Calculated properties

At the LAK on r2SCAN geometries level, an In atom (neighbours O at 2.01, 2.05, 2.07, 2.25 and 2.44 Å; nearest metal In at 3.06 Å; 2.28 Å from the defect) at an O vacancy (charge +2; the missing O was bonded to 3 In and 1 Ga; nearest metals In at 2.3 Å, In at 2.4 Å, Ga at 2.4 Å, In at 2.5 Å and Ga at 3.7 Å) in amorphous indium gallium zinc oxide with an atomic ratio of In:Ga:Zn = 3:2:1 (remark: such values missed their lab check, which had only other elements; a learned potential made the glass) shows a QCC C_Q for In-115 of -339 MHz and a quadrupole asymmetry parameter η of 0.63. According to HSE06 on r2SCAN geometries, an In atom (bonded to 5 O at 2.03 to 2.18 Å) in non-crystalline In-Ga oxide of metal composition In:Ga = 2:1 (quenched structure 4, no defects) (remark: such values missed their lab check, which had only other elements; a learned potential made the glass) has a QCC C_Q for In-115 of -235 MHz. According to LAK on r2SCAN geometries, an In atom (bonded to 5 O; 3.16 Å from the defect) at an O vacancy holding two H (charge 0; as two H on metals; the missing O was bonded to 2 In and 1 Ga; nearest metals In at 1.8 Å, In at 2.1 Å, Ga at 2.9 Å, In at 3.2 Å and In at 3.5 Å) in amorphous indium gallium zinc oxide with an atomic ratio of In:Ga:Zn = 10:1:1 (remark: such values missed their lab check, which had only other elements; a learned potential made the glass) has a QCC C_Q for In-115 of -218 MHz. At the HSE06 on r2SCAN geometries level, an In atom (bonded to 6 O at 2.08 to 2.33 Å) in amorphous In-Zn oxide (In:Zn = 5:1) (defect-free, quenched sample 6) (remark: such values missed their lab check, which had only other elements; a learned potential made the glass) shows a QCC C_Q for In-115 of -194 MHz. According to r²SCAN, an In atom (bonded to 5 O at 2.11 to 2.25 Å) in non-crystalline In-Zn oxide of metal composition In:Zn = 1:2 (quenched structure 3, no defects) (remark: such values missed their lab check, which had only other elements; a learned potential made the glass) has a QCC C_Q for In-115 of -161 MHz and a quadrupole asymmetry parameter η of 0.51. According to HSE06 on r2SCAN geometries, an In atom (bonded to 5 O; to 6 O without the defect; 3.32 Å from the defect) at interstitial H (charge -1; as a hydroxyl; nearest metals Ga at 2.3 Å, In at 2.6 Å, In at 2.8 Å, Ga at 3.0 Å and In at 3.3 Å) in amorphous In-Ga oxide (In:Ga = 3:1) (remark: such values missed their lab check, which had only other elements; a learned potential made the glass; the structure isn't a minimum in HSE06; it may ionize in a larger cell; metals trap two of the electrons, and in HSE06 such forms are almost never as stable as charge +1; includes a lasting rearrangement of the glass) has a QCC C_Q for In-115 of 313 MHz. According to HSE06 on r2SCAN geometries, an In atom (bonded to 5 O at 2.04 to 2.25 Å) in non-crystalline In-Zn oxide of metal composition In:Zn = 2:1 (quenched structure 8, no defects) (remark: such values missed their lab check, which had only other elements; a learned potential made the glass) has a QCC C_Q for In-115 of 231 MHz. According to r²SCAN, an In atom (bonded to 6 O at 2.08 to 2.31 Å) in amorphous In-Ga-Zn oxide (In:Ga:Zn = 3:1:1) (defect-free, quenched sample 8) (remark: such values missed their lab check, which had only other elements; a learned potential made the glass) has a QCC C_Q for In-115 of -195 MHz and a quadrupole asymmetry parameter η of 0.57.